Simulation summary

Formula, System, Method, Remark, Work-function modification Δϕ due to the coating [eV]
bare Co(0001) surface, "ordered monolayer of the carboxylic acid C13H23F3O2 (R-COOH → RCOO* + ½ H2, R = 12,12,12-trifluorododecyl), 1-molecule cell, 4.76 molecules/nm²", optB88-vdW on rev-vdW-DF2 geometries, this kind of calculation missed its lab check; such changes were mostly too negative; noisy by about 0.05 eV, 0.04
bare Au(111) surface, "ordered monolayer of the sulfonic acid C8H18O3S (R-SO3H → RSO3* + ½ H2, R = octyl), 2-molecule cell, 3.92 molecules/nm²", r2SCAN+rVV10 on rev-vdW-DF2 geometries, this kind of calculation missed its lab check; such changes were mostly too negative; without the herringbone reconstruction, -0.06